Simulation summary

compound & symmetry & functional & result \\
\hline
Cs2Pb3F8 & #12 & r2SCAN & effective electron mass in the b direction 0.59 mₑ; me* at 15° from [10−1] 0.74 mₑ; me* at 26° from [101] 0.99 mₑ \\
MgPd3O6 & #65 & r2SCAN & electron mass parallel to the c-axis 1.5 mₑ; me* along a 1.6 mₑ; effective electron mass in the b direction 2.5 mₑ \\
Zn3P2S8 & #118 & r2SCAN & me* in the ab plane 1.9 mₑ; electron mass parallel to the c-axis 0.69 mₑ \\
KCaTbBr6 & #163 & r2SCAN+rVV10 & me* in the ab plane 3.1 mₑ; electron mass parallel to the c-axis 10 mₑ \\
NaYP4O12 & #14 & r2SCAN & me* at 2° from a 0.57 mₑ; electron effective mass at 2° from c* 0.59 mₑ; effective electron mass in the b direction 0.60 mₑ \\
Pb2TiO(SeO3)2ClF & #4 & r2SCAN & effective electron mass in the b direction 0.78 mₑ \\
FeV3O8 & #5 & r2SCAN+U & electron mass parallel to the c-axis 1.4 mₑ; effective electron mass in the b direction 2.9 mₑ; me* along a 3.1 mₑ \\
Tl6HgBr8 & #148 & r2SCAN+rVV10 & me* in the ab plane 0.71 mₑ; electron mass parallel to the c-axis 1.2 mₑ \\